r2SCAN predicts that Co4 Mn1 Sb2 Sn1 Zr2 in #156 has a density of 8.36 g/cm³, an energy above competing phases of 92 meV/atom, a cohesive energy of 4.61 eV/atom and a states at Fermi level of 0.26 per eV per atom.